Calculated properties

1. tetragonal uranium tetraboride (P4/mbm, tetragonal): LAK spin moment per U atom 1.98 Bohr magnetons
2. tetragonal uranium diarsenide (P4/nmm, tetragonal): HSEsol spin moment per U atom 1.90 Bohr magnetons [expt.: ordered moment 1.6 μB (tetragonal, for U, neutron diffraction)]
3. AlB2-type uranium diboride: rev-vdW-DF2 spin moment per U atom 0.00 Bohr magnetons
4. cubic uranium trisilicide (Pm-3m, cubic): DFT (r2SCAN) spin moment per U atom 0.00 Bohr magnetons
5. rock-salt uranium monoxide: r2SCAN+U spin moment per U atom 2.33 Bohr magnetons